With r2SCAN+rVV10, we obtain for wurtzite GaN with Zn on 8.33% of the cation sites and Si on 8.33% of the cation sites ((0001) film at 0% biaxial strain, one quasi-random Ga40Zn4Si4N48 cell) a mean in-plane stress (positive if tensile) of -0.1 GPa.